Calculated properties

RPBE on r²SCAN geometries run on Ti2N in P42/mnm, dissolved Sn, rich limits set by the pure elements or spontaneous vacancies, ignoring other compounds (remark: the same calculation in r2SCAN missed its lab check; this route is in doubt) finished: equilibrium Ea for Ti-vacancy-assisted diffusion from the ground-state site, Ti-rich = 4.38 eV, activation energy for Ti-vacancy-mediated diffusion at equilibrium under N-rich conditions, referenced to the most stable site = 2.60 eV
HSE06 on r²SCAN geometries run on amorphous InGaZnO4 of low density (4.75 g/cm³), O atom (bonded to 2 In and 1 Ga; 3.94 Å from the defect) at an O vacancy (charge +2; the missing O was bonded to 2 In and 1 Ga; nearest metals Ga at 1.7 Å, In at 2.5 Å, In at 2.7 Å, Zn at 3.1 Å and In at 3.4 Å) (remark: such values missed their lab check; a learned potential made the glass) finished: ¹⁷O C_Q = 4.58 MHz
HISS run on regular O atom near the a-HfO2/a-In2O3 interface, 3.7 Å into the amorphous In2O3 from interface 1, total charge +1, reaction: O-H → H on another O, sought towards the channel's middle (remark: one path at one site in one model; not checked against measurements) finished: energy barrier from the initial state to the transition state = 0.19 eV, back-reaction barrier, Eb,rev = 0.64 eV, energy of reaction (final minus initial state) = -0.45 eV
ωB97M-V//r²SCAN+rVV10 run on fluorinated monoclinic HfO2(001), with 7.6 bridging F per nm², etch step *HfF2 + HCl(g) → *HfF2-Cl + H (on 1 O) (HCl splitting its H-Cl bond), periodic surface cell, 1.06 nm² in area (remark: not checked against measurements; the surface is metastable, as it has a lower form) finished: energy of reaction, separated reactants to product = -1.47 eV
r²SCAN run on amorphous oxide with a metal composition of In:Ga:Zn = 5:1:3, O atom (bonded to 1 In, 1 Ga and 2 Zn; 3.10 Å from the defect) at an O vacancy holding two H (charge 0; as two H on metals; the missing O was bonded to 3 In and 1 Ga; nearest metals Ga at 1.9 Å, In at 2.3 Å, In at 2.3 Å, In at 2.4 Å and In at 3.5 Å) (remark: such values missed their lab check; a learned potential made the glass) finished: ¹⁷O C_Q = 2.52 MHz, electric-field-gradient (EFG) asymmetry η = 0.08
HSE06 run on wurtzite GaN in P63mc, O on N's site next to interstitial F, charge +1, spin 1/2, about C1 symmetry, nucleus: N with 4 Ga at 1.93 to 1.96 Å, 2.77 Å from the atom with the most spin (remark: this charge is never the stable one) finished: smallest-magnitude principal value of the ¹⁴N hyperfine tensor = 8.44 MHz, ¹⁴N principal hyperfine coupling constant (middle by magnitude) = 8.56 MHz, largest-magnitude principal value of the ¹⁴N hyperfine tensor = 20.3 MHz, core-polarization contribution to the ¹⁴N isotropic hyperfine coupling constant = -3.78 MHz
PBE0-D3(BJ) run on gaseous SiH2(NH2Me) finished: μ = 5.41 D, HOMO level = -5.24 eV, calculated ε_LUMO − ε_HOMO = 4.40 eV, zero-point vibrational energy (ZPVE) = 217.8 kJ mol⁻¹, standard absolute molar entropy, 298 K = 303 J/(mol K), calculated harmonic wavenumber of the strongest IR absorption band = 1988 1/cm
r²SCAN run on nickel monosilicide (NiSi) in Pmmn, #59, structure optimized with r2SCAN, axes chosen so that c > b > a finished: Fermi velocity averaged over the Fermi surface = 7.14 ×10⁵ m/s
RPBE//r²SCAN+rVV10 run on surface-fluorinated rutile-type SnO2(110) with an areal F density of 9.3 nm⁻², reaction Sn(HCOO)* + 3 F* → Sn vacancy + SnF3(HCOO)(g) at a top Sn atom (originally bonded to 5 O and 1 F), periodic surface cell, 1.29 nm² in area (remark: not checked against measurements; a state may be metastable; sensitive to the slab's thickness) finished: ΔE_des of the etch product = 2.08 eV
ωB97X-D3(BJ) run on gaseous RuO(OH)2⁺, doublet, cation of: dihydroxooxoruthenium finished: zero-point energy = 0.793 eV, ω_min (harmonic) = 162 1/cm, largest harmonic wavenumber = 3769 1/cm
scalar-relativistic r²SCAN run on isolated neutral As–I diatomic system, most stable electronic state found finished: HOMO energy at 1.3 Å = -3.77 eV, HOMO energy at 1.4 Å = -3.89 eV, HOMO energy at 1.5 Å = -4.02 eV, HOMO energy at 1.6 Å = -4.17 eV, HOMO energy at 1.8 Å = -4.51 eV, HOMO energy at 2 Å = -4.88 eV
PBEsol run on Mg-doped tetragonal (P42/nmc) HfO2 with Mg on 3.12% of cation sites and compensating vacancies on 1.56% of O sites, stress-free, Hf31MgO63 SQS supercell, one configuration (remark: the same calculation in r2SCAN+rVV10 missed its lab check; the tetragonal cell is distorted, and is tetragonal only on average; the cell is held, and may deform if free; linear only in small fields) finished: one third of the trace of the static dielectric tensor at fixed strain = 68.4, lowest principal low-frequency permittivity at constant strain, electronic plus ionic = 19.9, intermediate principal static dielectric constant at constant strain = 74.5, greatest principal value of the static relative permittivity tensor at zero strain change = 110.6